Simulation summary

Q: What does r2SCAN give for Cd3Se2Te [P3m1]?
A: The a-axis length is 4.441 Å and the unit-cell edge length c is 10.87 Å.